r²SCAN+rVV10 gives P-62m TaN(10-10) on Pnma Cr3C(010) a work of separation of 5.04 J/m², a shortest distance across of 1.88 Å and a contact potential of -0.155 eV.